Simulation summary

| Formula | Functional | Remark | Energy of the transition state for crossing the sheet, with the free atom as zero [eV] |
|---|---|---|---|
| one Re atom on a free-standing trigonal-prismatic (1H) MoS2 monolayer missing one S atom from its upper face | r²SCAN+rVV10 | this method missed its lab check; a second code binds it more weakly | -1.22 |